formula & space group & observed & method & ρ [g/cm^3] & formation energy with respect to competing phases [meV atom⁻¹] & E_coh per atom [eV atom⁻¹] \\
\hline
orthorhombic SiAs2 & Pbam, no. 55 & density 4.3 g/cm³ & r²SCAN & 3.98 & -30 & 3.58 \\